DFT results

| Formula | System | Functional | Remark | Result |
|---|---|---|---|---|
| unsupported (001) nanosheet comprising 4 cationic layers of t-ZrO₂ (P42/nmc) | bare slab, Miller indices for a 3.6 × 3.6 × 5.2 Å cell | r2SCAN+rVV10 | not checked against measurements | average bond length d_avg in cation layer 1 from the surface (mean of both sides of the slab) 2.050 Å; average bond length d_avg in cation layer 2 from the surface (mean of both sides of the slab) 2.105 Å |
| Pca2_1 HfO₂ (011) slab in vacuum (8 cation layers) | c as the polar axis, 2 O removed from each side per 37 Å² cell, 2 F added for every O removed | r2SCAN+rVV10 | not checked against measurements | bond length averaged over cation layer 1 counting inward from the face toward which the polarization points 2.049 Å; bond length averaged over cation layer 2 counting inward from the face toward which the polarization points 2.117 Å; bond length averaged over cation layer 3 counting inward from the face toward which the polarization points 2.120 Å; bond length averaged over cation layer 4 counting inward from the face toward which the polarization points 2.118 Å; bond length averaged over cation layer 5 counting inward from the face toward which the polarization points 2.116 Å; bond length averaged over cation layer 6 counting inward from the face toward which the polarization points 2.121 Å |